Calculated properties

DD-RSH-CAM run on C₁₀H₁₆N₂O₂ (space group P1̄), at 1 GPa finished: calculated E_g (direct) = 5.991 eV
DFT-r2SCAN run on TiW₂Mn (space group P4/nmm), (001) plane strained biaxially by +1.2% finished: mean atomic volume = 15 Å³ per atom